Calculated properties

## amorphous InGaZnO4 generated with a cooling rate of 3 K/ps, O atom (bonded to 2 In, 1 Ga and 1 Zn; 2.77 Å from the defect) at interstitial H (charge -1; as H on metal; nearest metals In at 1.7 Å, Zn at 2.5 Å, Ga at 2.7 Å, Ga at 2.7 Å and Ga at 3.6 Å)
r²SCAN results
remark: not checked against measurements; a learned potential made the glass; usually not the lowest form at this charge; includes a lasting rearrangement of the glass; without the cell's charged background, about 0.2 eV higher per unit of positive charge; with the core hole its sign may differ
initial-state O 1s binding energy relative to the average for oxygen in the defect-free film: 0.06 eV
defect-induced initial-state shift in the O 1s binding energy of the same atom: 0.23 eV

## amorphous SiO2 film surface with an areal OH density of 4.1/nm², reaction O-H* + Ge2H6 → O-GeH2(GeH3)* + H2, lateral cell area: 1.45 nm²
r2SCAN+rVV10 results
remark: one patch of a glass that a learned potential made; the slab has a lower form
qB(reacting O, TS) from Bader charge analysis: -1.57 e
qB(reacting Ge, TS) from Bader charge analysis: 1.11 e